Calculated properties

GaPO4 in I-4; MACE-MPA-0 (machine-learned potential); B0 24 GPa
zinc-blende ZnS, +0.8% [001] uniaxial strain; PBE; computed direct band gap 1.993 eV; vs expt.: unstrained ZnS (β, F-43m): band gap 3.54 eV (300 K)
Ge₂SbScTe₅ in P3m1; r²SCAN; computed energy gap 0.42 eV
anatase titanium dioxide, (001) in-plane biaxial strain of -1%; GW (G0W0 from PBE); computed energy gap 3.71 eV; vs expt.: unstrained TiO2 (anatase, I41/amd): band gap 3.26 eV
Ru₂TaTi in P4/mmm; PET-OMat-S (machine-learned potential) (remark: without LO-TO splitting); highest Γ-point phonon frequency 272 cm^-1
InVO2Se2 in P-6m2; LDA (remark: doubtful: it includes the strain energy of another functional's geometry); heat of formation -1.03 eV atom⁻¹
SnSi4C5 in I-4m2; PET-OMAD-S (machine-learned potential); B0 196 GPa
β-pyrochlore CsO₆Os₂; PBEsol; N(E) within ~0.4 eV of EF 0.593 states/eV per atom